| Formula | Symmetry | Case | Functional | Remark | Result |
|---|---|---|---|---|---|
| rutile GeO2 | - | Ru_Ge, charge 0, spin 1, about D2h symmetry, nucleus: O with 2 Ge at 1.88 Å and 1 Ru at 1.95 Å, 1.95 Å from the atom with the most spin, mean of 2 alike | r2SCAN on HSE06 geometries | - | e²qQ/h for ¹⁷O 7.02 MHz; Voronoi atomic spin population ρ 0.089 electrons |
| wurtzite GaN | P63mc | Mn on Ga's site next to interstitial H, charge 0, spin 5/2, about C3v symmetry, nucleus: N with 1 H at 1.01 Å and 3 Ga at 1.95 Å, 2.92 Å from the atom with the most spin | HSE06 | - | ¹⁴N A-tensor eigenvalue of smallest magnitude 1.42 MHz; principal component of A(¹⁴N) with the second-largest magnitude 1.42 MHz; principal ¹⁴N hyperfine coupling constant of largest magnitude 3.62 MHz; core contribution to A_iso(¹⁴N) -0.57 MHz |
| P adatom on Pd(100) | - | - | r2SCAN+rVV10 | this method missed its lab check on barriers; the slab's magnetism may be an artefact | activation energy for adatom hopping along the easiest direction 1.034 eV |
| Aurivillius-phase SrBi2Ta2O9 | Cmc21 | Li on Sr's site, in the growth that favours it most, with chemical potentials relative to the elements of -2.93 eV for Li and -6.07 eV for Sr | r2SCAN with HSE06 band edges + a polaron self-interaction correction | not checked against measurements | defect formation energy at the valence band maximum (q = 0) 1.88 eV |
| Ir | Fm-3m | cleavage through a sheet of Pt on Ir sites in the (111) plane, 3.91 Pt per nm² or 1 per 4 primitive cells of the plane, neutral cell, cut between atomic planes 2.22 Å apart | RPBE on rescaled r2SCAN geometries | not checked against measurements | change in rigid work of separation per Pt atom relative to the pure crystal -0.52 eV; rigid-block cohesive strength estimated at the separation of maximum traction in r2SCAN 34.5 GPa; relative shift of the maximum traction from the pure-crystal value, estimated at the opening of maximum traction in r2SCAN -7.5 % |
| amorphous Ga-Zn oxide (Ga:Zn = 2:1) | - | Ga atom (bonded to 4 O; 3.81 Å from the defect) at interstitial H (charge +1; as a hydroxyl; nearest metals Ga at 2.3 Å, Ga at 2.4 Å, Ga at 2.6 Å, Zn at 2.6 Å and Zn at 3.0 Å) | LAK on r2SCAN geometries | such values missed their lab check; a learned potential made the glass | C_Q(⁷¹Ga) 19.2 MHz |
| an antiparallel bilayer of GaSe-type AlS on GaS in AbbA BaaB stacking | - | sites lettered from the bottom, anions in capitals, strained to a common lattice | HSE06-D3(BJ) on r2SCAN+rVV10 geometries | not checked against measurements | potential step (top vacuum minus bottom vacuum) 8.5 mV |
| OH/H-terminated Si(100)-(2×1) (one of each per dimer, all OH on the same side of the dimer row) | - | reaction O-H* + O-SiH2(NEt2)* → (O)2SiH2* + HNEt2 (later ligand exchange; following O-H* + SiH2(NEt2)2 → O-SiH2(NEt2)* + HNEt2; the grafted Si is bonded to one O of the surface), 1.18 nm² cell | r2SCAN+rVV10 | its k-points omit Γ, so the gap may be too wide | E_HOMO (slab, vs. vacuum, before reaction) -4.53 eV; lowest unoccupied energy level of the starting slab with respect to vacuum -2.99 eV |